First-principles data

Compound; System; Theory; Remark; Result
amorphous In-Ga-Zn oxide (In:Ga:Zn = 2:3:1); Ga atom (bonded to 4 O at 1.82 to 1.91 Å), defect-free, quenched sample 2; LAK on r²SCAN geometries; "such values missed their lab check; a learned potential made the glass"; ⁷¹Ga quadrupole coupling C_Q (eQV_zz/h) -18.7 MHz
OH-terminated α-cristobalite SiO2(101) bearing 4.9 single Si–OH groups per square nanometer; "N atom (in C6H19AlN3; bonded to H, 2 C and Al; donating an H bond to O) of reacted Al(NMe2)3 (turned into C6H19AlN3 (with H from the slab, on O)), areal coverage of 0.61 per square nanometer"; r²SCAN on r²SCAN+rVV10 geometries; other products may be lower; "Bader effective charge of nitrogen in the ground state -1.32 e; final-state Bader charge of N, including the core-hole charge -1.25 e; increase in the adsorbate's Bader electron population with the core hole (an overestimate of the charge transfer) 0.08"